Calculated properties

La4Pd4SnZn3 (Pm) was studied in DFT-r2SCAN, where its incompressibility equals 79 GPa.
As5Ga2In3 (C2) was studied in DFT-PBEsol, where its incompressibility equals 60 GPa.
Within DFT-r2SCAN, Ge2LuO7Y (C2) is found to have an incompressibility of 130 GPa.
Al3As4In2Sb (Imm2) was studied in PET-OMat-S+D3(BJ) (machine-learned potential), where its incompressibility equals 61 GPa.
Ba2TiSnO6 (P4/mmm) was studied in GAM, where its incompressibility equals 140 GPa.
Ba2O8Sn3 (C2/m) was studied in rigid-ion Morse (force field), where its incompressibility equals 89 GPa.
Within PET-OMat-S (machine-learned potential), Al3PtTi2 (P6_3/mmc) is found to have an incompressibility of 135 GPa.
AgAu2CuGe8P8 (P2) was studied in PET-OMAD-S (machine-learned potential), where its incompressibility equals 77 GPa.
Within PET-MAD-S 1.6 (machine-learned potential), As2CsInMg (C2/m) is found to have an incompressibility of 24 GPa.
Within DFT-PBEsol, Cl6GeLiNaPb (R3) is found to have an incompressibility of 16 GPa.
CdSb4Sn2Zn (I-4) was studied in WC, where its incompressibility equals 44 GPa.
C3Ge7Si6 (R3m) was studied in PET-OMAD-S (machine-learned potential), where its incompressibility equals 97 GPa.
Within PBEsol+D3(BJ), Al2PSb (P-4m2) is found to have an incompressibility of 72 GPa.
Zr2Nb2C3 (C2/m) was studied in PET-OMAD-S (machine-learned potential), where its incompressibility equals 190 GPa.
C14N2H6SeS (P1) was studied in PET-OMat-S+D3(BJ) (machine-learned potential), where its incompressibility equals 35 GPa.
HfO2TiZr2 (Pm) was studied in DFT-r2SCAN, where its incompressibility equals 178 GPa.
Within SevenNet-l3i5 (machine-learned potential), CsS2Sm (P6_3/mmc) is found to have an incompressibility of 38 GPa.
BiGaSn2 (I-42d) was studied in MACE-MPA-0 (machine-learned potential), where its incompressibility equals 37 GPa.
Within PET-OMat-S (machine-learned potential), AuNi16Pd3V4 (P-43m) is found to have an incompressibility of 193 GPa.
Within SevenNet-0+D3(BJ) (machine-learned potential), Ba2AgO2F (R-3m) is found to have an incompressibility of 45 GPa.
AlIn3Zr8 (Imm2) was studied in MACE-MPA-0 (machine-learned potential), where its incompressibility equals 101 GPa.
MgNi2Pd2Pt4 (Imm2) was studied in DFT-PBEsol, where its incompressibility equals 210 GPa.
Cs2Se3SnTeZn (Cm) was studied in DFT-r2SCAN, where its incompressibility equals 20 GPa.
O3VZn (Cmcm) was studied in DFT-PBEsol, where its incompressibility equals 131 GPa.